- In₂Zn (Fm3̄m, cubic), Sn(In) defect, on 1 of 16 sublattice sites: r²SCAN lattice constant a 6.547 Å, mean distance from the doped site to its 4 nearest neighbours 2.827 Å, change in volume per atom 0.238 %